First-principles data

free-standing HfO<sub>2</sub> slab (parent phase: tetragonal P42/nmc, orientation: (001), cation layers: 6), bare surfaces, 1 × 2 lateral supercell, indices for lattice parameters 3.6, 3.6 and 5.2 Å by HSE06 on r2SCAN+rVV10 geometries (remark: this method missed its lab check; it may have no barrier to the lower form; only metastable; the k-mesh can miss a band edge) → ionization energy (IE) from the bulk VBM to the mean vacuum level of the two faces 9.05 eV